First-principles data

crystal & space group & case & theory & remark & result \\
\hline
barium erbium manganese oxide (BaEr$_2$MnO$_5$) & #71 & - & PET-OMat-S (machine-learned potential) & without LO-TO splitting & highest phonon wavenumber at q = 0 (without LO–TO splitting) 780 cm⁻¹ \\
copper indium gallium selenide (CuInGa$_4$Se$_8$) & #111 & - & HSE & doubtful: it includes the strain energy of another functional's geometry & E$_{form}$ -0.66 eV per atom \\
beryllium magnesium telluride (BeMg$_4$Te$_5$) & #82 & - & v2-sregTM & - & CBM effective mass 0.40 m_e \\
As$_2$S$_3$ & #11 & on the lattice of Sb2S3 & r2SCAN+D4 & - & direction-averaged hole mass m$_h$ (harmonic mean) 0.381 m_e; median energy of optical transitions 1.962 eV \\
Ti-Ni-Ga compound TiNi$_2$Ga & #123 & -1.6% biaxial strain in the (001) plane & LDA & - & N(E) within ~0.2 eV of E$_F$ 0.845 states/eV per atom; average Fermi velocity 2.920 10⁵ m/s \\
FeSbSe & #14 & - & OFR2 & - & calculated E$_g$ 0.64 eV \\
ordered Ga$_{0.625}$Al$_{0.375}$P$_{0.125}$Sb$_{0.875}$ & #25 & - & LDA & - & E$_{form}$ -0.16 eV per atom \\
Sc-Ti-Ni compound ScTiNi$_2$ & #123 & - & optB86b-vdW & - & N(E) within ~0.2 eV of E$_F$ 1.036 states/eV per atom; average Fermi velocity 3.171 10⁵ m/s \\